Crystal & Space group & System & Functional & Remark & Defect formation energy [eV] \\
\hline
Hf2Zr3CN4 & Cm & neutral Zr vacancy (site 1 of 3), 30-atom cell, from the pure elements & r²SCAN & - & 5.20 \\
Ge$_3$Si$_3$N$_8$ & R3, No. 146 & neutral silicon vacancy, 28-atom cell, chemical potentials of the pure elements & LDA & doubtful: it includes the strain energy of another functional's geometry & 10.86 \\
NbTaS$_3$Se & P3m1, No. 156 & neutral carbon interstitial, 24-atom cell, chemical potentials of the pure elements & PET-OMat-S (machine-learned potential) & doubtful: it includes the strain energy of another functional's geometry & 3.09 \\
Al$_5$InN$_6$ & R3, No. 146 & neutral aluminum vacancy (site 1 of 3), 24-atom cell, chemical potentials of the pure elements & GGA-PBEsol & - & 9.19 \\
Mo$_2$W$_2$S$_3$Te$_5$ & Pm, No. 6 & neutral tellurium on the tungsten site (next to 6 Te), 24-atom cell, chemical potentials of the pure elements & rev-vdW-DF2 & - & 2.93 \\
Mo3TlTe3 & P63/m & neutral C interstitial, 28-atom cell, from the pure elements & LDA & doubtful: it includes the strain energy of another functional's geometry & 2.11 \\
CuH2AsO4 & Pna21 & neutral O vacancy (site 1 of 4), 32-atom cell, from the pure elements & PBE+D3(BJ) & doubtful: it includes the strain energy of another functional's geometry & 1.14 \\
alpha-silicon nitride & - & neutral silicon self-interstitial, N-rich limit, 28-atom supercell & PET-OMat-S (machine-learned potential) & - & 8.47 \\
HgCdAsI & R3m, No. 160 & neutral iodine vacancy, 28-atom cell, chemical potentials of the pure elements & WC & doubtful: it includes the strain energy of another functional's geometry & 2.20 \\
LaBC & I4mm & neutral B vacancy, 24-atom cell, from the pure elements & r²SCAN & - & 0.93 \\
Si$_3$CGe$_2$ & I-4m2, No. 119 & neutral silicon vacancy (next to 2 Ge and 2 Si), 30-atom cell, chemical potentials of the pure elements & GGA-PBE & doubtful: it includes the strain energy of another functional's geometry & 0.36 \\
PdIrTi$_2$Si$_4$ & Pm, No. 6 & neutral iridium vacancy, 32-atom cell, chemical potentials of the pure elements & PET-OMat-S (machine-learned potential) & - & 1.65 \\
MoNbS$_2$Se$_2$ & P3m1, No. 156 & neutral selenium vacancy (site 2 of 4), 36-atom cell, chemical potentials of the pure elements & r²SCAN+D3(BJ) & - & 3.24 \\
PtNbSSe$_3$ & P3m1, No. 156 & neutral sulfur self-interstitial, 24-atom cell, chemical potentials of the pure elements & LDA & doubtful: it includes the strain energy of another functional's geometry & 0.55 \\
Zn2GaAl3O8 & R-3m & neutral O vacancy (next to 3 Al and 1 Zn), 28-atom cell, from the pure elements & r²SCAN+rVV10 & doubtful: it includes the strain energy of another functional's geometry & 6.60 \\
NbTiPb$_2$O$_6$ & P4/mmm, No. 123 & neutral lead vacancy, 30-atom cell, chemical potentials of the pure elements & GGA-PBE & doubtful: it includes the strain energy of another functional's geometry & -0.72 \\